Computed values

crystal; symmetry; functional; DMFT magnetic-ion character of the band-edge states (lesser of the two edge values, 0 if there is no gap or a broad band defines it) [%]; mean persistent Mn moment (DMFT) [μ_B]
TiMn; Pm-3m; PBEsol+DMFT at 600 K with a fixed double counting; 0.00; 0.64